## Co4Pt5Cu (#123), +3% biaxial strain in the (001) plane
GAM results
density of states within about 0.2 eV of the Fermi level: 1.117 states/eV per atom
spin polarisation near the Fermi level: -76.56 %
largest spin moment on one atom: 2.117 μB